First-principles data

r2SCAN gives a Si–Lu defect pair (Si_Hf–Lu_Hf) in monoclinic hafnium dioxide (P2₁/c) a pair binding energy for (Lu_Hf–Si_Hf)[0] from Lu_Hf[-] + Si_Hf[+] (> 0 is attractive) of 0.59 eV and a pair binding energy for (Lu_Hf–Si_Hf)[-] from Lu_Hf[-] + Si_Hf[0] (> 0 is attractive) of 0.34 eV.
HSE06 gives a La–La defect pair (La_Al–La_Al) in sapphire (aluminium oxide) a pair binding energy for EF at the VBM (> 0 is attractive) of -0.46 eV, a pair binding energy for EF at midgap (> 0 is attractive) of 0.22 eV, a pair binding energy for EF at the CBM (> 0 is attractive) of 0.29 eV and a pair binding energy for neutral pair from neutral constituents (> 0 is attractive) of 0.22 eV.
PBE0 gives a Zn–Fe defect pair (Zn_Ga–Fe_Ga) in monoclinic gallia a pair binding energy for (Fe_Ga–Zn_Ga)[2+] from Fe_Ga[+] + Zn_Ga[+] (> 0 is attractive) of 0.01 eV, a pair binding energy for (Fe_Ga–Zn_Ga)[+] from Fe_Ga[0] + Zn_Ga[+] (> 0 is attractive) of 0.32 eV, a pair binding energy for (Fe_Ga–Zn_Ga)[0] from Fe_Ga[0] + Zn_Ga[0] (> 0 is attractive) of 0.33 eV and a pair binding energy for (Fe_Ga–Zn_Ga)[-] from Fe_Ga[0] + Zn_Ga[-] (> 0 is attractive) of 0.03 eV.
PBE0 gives C on O's site next to Hf on Zr's site in monoclinic ZrO2 (P21/c) (remark: the host may rearrange around C_O(+4)) a pair binding energy for (C_O–Hf_Zr)[4+] from C_O[4+] + Hf_Zr[0] (> 0 is attractive) of -0.02 eV.